Zn3Ga2O6 (space group R3m); TPSS; hole effective mass (harmonic mean over directions): 0.905 m_0
W2Se3Te (space group P3m1), +2% biaxial strain in the (0001) plane; MS2; hole effective mass (harmonic mean over directions): 0.793 m_0
BeMg3Hg3S7 (space group R3m); DFT (PBE); hole effective mass (harmonic mean over directions): 0.389 m_0
ordered Ge1.5Si1.5N4 (space group Pm); DFT (PBEsol); hole effective mass (harmonic mean over directions): 1.290 m_0
magnesium monoxide (space group Fm-3m), +0.8% (001) biaxial strain; DFT (PBEsol); hole effective mass (harmonic mean over directions): 0.834 m_0; energy relative to the unstrained structure: 1.067 meV atom⁻¹; average of the two in-plane principal stresses (tension taken as positive): 2.548 GPa
NaCrSe2 (space group R-3m), uniaxially strained by +1.5% along [1-100], zero transverse strain; DFT-LDA (remark: doubtful); hole effective mass (harmonic mean over directions): 2.782 m_0
Ga3Se2S, isolated sheet; DFT (PBE) (remark: doubtful); hole effective mass (harmonic mean over directions): 2.569 m_0
HfWO5 (space group Pmn2_1), uniaxial strain ∥ [100]: -0.5%; RPBE (remark: doubtful); hole effective mass (harmonic mean over directions): 1.592 m_0
NaMnAs (space group P4/nmm), +1.2% (110) biaxial strain; DFT-LDA (remark: doubtful: the gap is so narrow that the bands may be inverted); hole effective mass (harmonic mean over directions): 0.361 m_0
GaAlO3 (space group R3c), -3% (0001) biaxial strain; PBE+D3; hole effective mass (harmonic mean over directions): 1.429 m_0
tin monocarbide (space group R3m), +0.75% (0001) biaxial strain; r2SCAN meta-GGA; hole effective mass (harmonic mean over directions): 0.178 m_0
MgZn2O3 (space group Imm2), uniaxial strain ∥ [010]: +2%; DFT (PBE); hole effective mass (harmonic mean over directions): 0.675 m_0; energy relative to the unstrained structure: 1.637 meV atom⁻¹; uniaxial stress (tension positive): 2.190 GPa
InLiH2F2 (space group R3m); mBJ; hole effective mass (harmonic mean over directions): 1.259 m_0
PAsO4 (space group Pnma), -1.6% (001) biaxial strain; PBE+rVV10L; hole effective mass (harmonic mean over directions): 2.575 m_0
Na2Cd3Se4 (space group P-43m); optB88-vdW; hole effective mass (harmonic mean over directions): 0.291 m_0
GeTeO4 (space group Cmmm), at 10 GPa; PBE+SOC; hole effective mass (harmonic mean over directions): 0.569 m_0
bismuth antimonate (space group Cmmm), -0.8% (001) biaxial strain; r2SCAN+SOC; hole effective mass (harmonic mean over directions): 0.684 m_0
potassium orthomolybdate (space group Fd-3m); DFT (PBEsol); hole effective mass (harmonic mean over directions): 2.912 m_0
Cs4TiSnCl12 (space group P4/mmm); DFT-LDA (remark: doubtful); hole effective mass (harmonic mean over directions): 1.490 m_0
ScInN2 (space group P3m1); WC (remark: doubtful); hole effective mass (harmonic mean over directions): 0.582 m_0
Au4NBr (space group P-43m); DFT-LDA; hole effective mass (harmonic mean over directions): 0.328 m_0; Hill shear modulus: 0.95 GPa; VRH Young's modulus: 2.84 GPa; single-crystal elastic constant C11: 88.60 GPa; single-crystal elastic constant C12: 86.66 GPa
α-caesium antimony chloride (space group P321), at 2 GPa; revPBE+D3(BJ); hole effective mass (harmonic mean over directions): 1.038 m_0
actinium(III) chloride (space group P6_3/m); rev-vdW-DF2 (remark: doubtful); hole effective mass (harmonic mean over directions): 1.747 m_0
YLuTaNbO8 (space group P2); DFT (PBEsol); hole effective mass (harmonic mean over directions): 1.734 m_0
Pb2HfTiO6 (space group R3m); r2SCAN meta-GGA; hole effective mass (harmonic mean over directions): 0.635 m_0; E − E(Imm2): -0.26 meV atom⁻¹
B1 lithium chloride, at 3 GPa; r2SCAN meta-GGA; hole effective mass (harmonic mean over directions): 1.251 m_0; melting point: 1330 K [lab value: LiCl (α, Fm-3m) at ambient pressure: melting point 883 K]
titanium orthosilicate (space group I4_1md); DFT (PBE); hole effective mass (harmonic mean over directions): 1.636 m_0
GeI2, sheet; DFT-LDA; hole effective mass (harmonic mean over directions): 0.695 m_0
monoclinic lithium metaborate, -0.5% (001) biaxial strain; r2SCAN meta-GGA (remark: doubtful); hole effective mass (harmonic mean over directions): 2.139 m_0
disilver carbonate (space group C2/c), at the lattice parameters of K2CO3; r2SCAN+D3(BJ) (remark: doubtful); hole effective mass (harmonic mean over directions): 6.811 m_0
Mg2Zn2S3Se (space group Amm2), +2% (100) biaxial strain; GLLB-SC; hole effective mass (harmonic mean over directions): 0.600 m_0
SnWO5 (space group Cc); r2SCAN meta-GGA (remark: doubtful); hole effective mass (harmonic mean over directions): 7.828 m_0